Computed values

Task: estimate the r²SCAN result for intragranular diffusion of Re in bulk Mo (remark: this method missed its lab check).
Answer: migration barrier of the pair of substitutional Re and a vacancy on Mo sites 1.68 eV